Simulation summary

Mo(110)/w-Al0.67Sc0.33N(0001)/Mo(110) capacitor in short circuit, 8 cation planes thick, ordered alloy with zigzag chains of the rarer cation, bcc Mo strained to fit the film, abrupt single-domain model, polarized from bottom to top, with one N vacancy in the layer of cation plane 4 from the bottom, one per 83 Å², neutral cell, planes counted from the interface that the polarization points away from by r²SCAN+rVV10 (remark: not checked against measurements) -> mean Bader charge per cation in cation plane 7 2.22 e, mean Bader charge per cation in cation plane 8 2.02 e